First-principles data

According to DFT-r2SCAN, PrAuSn in #186 (at the lattice parameters of PrAuGe) has a density of states within about 0.2 eV of the Fermi energy of 0.945 states/eV per atom, a spin polarisation of the electronic states near the Fermi level of 88.60 % and a largest atomic spin magnetic moment of 2.093 μB.
At the DFT (LDA) level, Co3Ag2Ru3 in #156 (at the lattice parameters of Co3Ag2Cu3) (remark: doubtful) shows a density of states within about 0.2 eV of the Fermi energy of 1.090 states/eV per atom, a spin polarisation of the electronic states near the Fermi level of -10.42 % and a largest atomic spin magnetic moment of 1.322 μB.